* amorphous 4:1:1 indium-gallium-zinc oxide, O atom (bonded to 3 In and 1 Zn; 3.28 Å from the defect) at interstitial H (charge +1; as a hydroxyl; nearest metals In at 2.6 Å, Zn at 2.6 Å, In at 2.7 Å, In at 2.8 Å and Ga at 3.2 Å): LAK on r2SCAN geometries (remark: such values missed their lab check; a learned potential made the glass) ¹⁷O quadrupolar coupling constant C_Q 1.86 MHz